DFT results

monoclinic W3Eu2O12 in C2/c, monoclinic; r²SCAN; E_f -2.65 eV/atom
trigonal PbAg2K3Cl9 in P-3m1, trigonal; r²SCAN+rVV10; ε_2 at 0.5 eV excluding the intraband (Drude) term 14; ε_2 at 0.75 eV excluding the intraband (Drude) term 8.3; ε_2 at 1 eV excluding the intraband (Drude) term 5.4; ε_2 at 1.25 eV excluding the intraband (Drude) term 3.1; ε_2 at 1.5 eV excluding the intraband (Drude) term 2.9; ε_2 at 2 eV excluding the intraband (Drude) term 1.2
monoclinic BiLa2Cs3Se6 in C2/m, monoclinic; r²SCAN+rVV10; theoretical E_g 2.68 eV
orthorhombic SnZnCuO4 in Imma, orthorhombic; r²SCAN+U; Cu-projected spin moment magnitude from a calculation with spin-orbit coupling 0.71 μB
orthorhombic MgSr2Ba5 in Pmc21, orthorhombic; r²SCAN; logarithmic volume derivative of the magnetic moment 0.05; modulus of hydrostatic compression 9.6 GPa
orthorhombic Sc3SiSe2 in Immm, orthorhombic; r²SCAN; average volume per atom 20.5 Å³/atom
tetragonal TiRb3OF5 in I4mm, tetragonal; HSE; theoretical E_g 6.23 eV
hexagonal PtPdCe2P2 in P-6m2, hexagonal; r²SCAN; Fermi-level DOS including spin-orbit effects 0.60 per eV per atom
tetragonal GaZn2SrSi in I4mm, tetragonal; r²SCAN (remark: metallic, and in good metals electrons carry most of the heat); electronic thermal conductivity from the Wiedemann–Franz law at 300 K 46 W/(m·K); ratio of bulk modulus to shear modulus 1.28; longitudinal elastic wave velocity (v_l) 5.02 km s⁻¹; speed of sound (transverse waves) 3.11 km s⁻¹; mean acoustic wave velocity 3.43 km s⁻¹; θ_D 379 K; lower limit of lattice thermal conductivity 0.86 W/(m·K)
monoclinic C6H5Cl2N in P21/c, monoclinic; r²SCAN+rVV10 shifted to the HSE06 gap; n_∞ 1.83; electronic contribution to the dielectric constant 3.36; real part of the complex refractive index at 589 nm 1.89; birefringence in the long-wavelength limit 0.386; birefringence (λ = 589 nm) 0.433; ν_d 22
triclinic TcMg2N3 in P-1, triclinic; r²SCAN; energy above the ground-state hull 0.0 meV/atom; energy of cohesion 4.72 eV/atom; mass per unit volume 4.49 g/cc
tetragonal Zn3AgNi2 in P4/mmm, tetragonal; r²SCAN; first-neighbor distance r(Ni–Zn) 2.48 Å; d_NN(Ag–Ag) 2.74 Å
monoclinic AuSb4 in P21/c, monoclinic; HSE; theoretical E_g 0.00 eV
ZrMnAl in Imma; r²SCAN; compression modulus 90 GPa
Hf3ZrCo2 in Fmm2; r²SCAN; average Bader volume of Hf 17.8 Å³; average Bader volume of Zr 16.7 Å³; average Bader volume of Co 19.3 Å³
monoclinic InK3F7 in Cm, monoclinic; r²SCAN; m_e* 8.60 m_e